compound	case	method	remark	⁷¹Ga C_Q [MHz]
InGaZnO₄ in the amorphous phase	Ga atom (bonded to 4 O at 1.79 to 1.91 Å), defect-free, melt-quenched sample 5	LAK on r²SCAN geometries	such values missed their lab check; a learned potential made the glass	21.8